With MACE-MPA-0 (machine-learned potential), we obtain for cubic MoPtSi in F-43m (using the MoNiSi cell parameters) a polycrystalline P-wave velocity of 6.054 km/s, a polycrystalline shear wave velocity of 1.807 km/s and a Debye temperature (elastic) of 251.0 K. With MACE-MPA-0 (machine-learned potential), we obtain for rock salt NY a polycrystalline P-wave velocity of 7.444 km/s, a polycrystalline shear wave velocity of 4.581 km/s and a Debye temperature (elastic) of 612.3 K. With DFT (PBEsol), we obtain for FePt2Pd in P4/mmm (remark: not the ground state) a polycrystalline P-wave velocity of 4.684 km/s, a polycrystalline shear wave velocity of 2.335 km/s and a Debye temperature (elastic) of 322.0 K. With PET-OMat-S (machine-learned potential), we obtain for cubic EuLi2 in Fd-3m a polycrystalline P-wave velocity of 2.689 km/s, a polycrystalline shear wave velocity of 1.294 km/s and a Debye temperature (elastic) of 142.0 K.